At the SevenNet-l3i5 (machine-learned potential) level, neutral Si$_{Fe}$ in MnFeSi$_{2}$ (space group P2$_{1}$, No. 4) (relative to the pure elements, supercell of 32 atoms) shows a defect formation energy of 1.00 eV.